Calculated properties

At the AFQMC on cohesion (with the RPA's size correction) level, Mg2ZnO3 in P-3m1 shows an AFQMC cohesive energy of 4.66 eV per atom and a proportion of the cohesion energy arising from correlation effects of 33 %.
At the r2SCAN level, Ti2BC in P-3m1 shows a ΔH_f of -0.9 eV per atom.